Simulation summary

intergranular C in bcc W (Σ19 (116)[1-10] symmetric tilt boundary), 1.62 at/nm² of solute by DFT (PBEsol) (remark: the same calculation in r2SCAN missed its lab check) → segregation energy from its most stable site in bulk W (negative if bound) (most stable site) -2.83 eV